According to r²SCAN, MnPdAs in F4̄3m has a cell volume per atom of 17.7 A^3/atom.